Simulation summary

Q: What does DFT-r2SCAN give for ZrAuAl (P63/mmc) (-1.5% uniaxial strain along [11-20])?
A: The average lateral strain is 0.568 %.

Task: estimate the DFT-r2SCAN result for Mg2Pb3S5 (R-3m) (-1% uniaxial strain along [1-100]).
Answer: average lateral strain 0.302 %

Q: What does DFT-r2SCAN give for La2Mg3Ba (P4/mmm) (uniaxially strained by -3% along [110])?
A: The average lateral strain is 0.671 %.

Task: estimate the DFT-HSE06 result for ZnTe (P6422) (+1.5% uniaxial strain along [0001]).
Answer: average lateral strain -0.462 %

Q: What does DFT-r2SCAN give for Ga2In2PAs3 (P3m1) (uniaxially strained by +1.2% along [0001])?
A: The average lateral strain is -0.236 %.

Task: estimate the DFT-r2SCAN result for ZnBeSTe (R3m) (uniaxially strained by +1.6% along [0001]).
Answer: average lateral strain -0.403 %

Task: estimate the DFT-r2SCAN result for SbSO (I4/mmm) (-1% uniaxial strain along [110]).
Answer: average lateral strain 0.216 %

Task: estimate the DFT-r2SCAN result for K3HCl2 (P-3m1) (uniaxially strained by -0.75% along [11-20]).
Answer: average lateral strain 0.220 %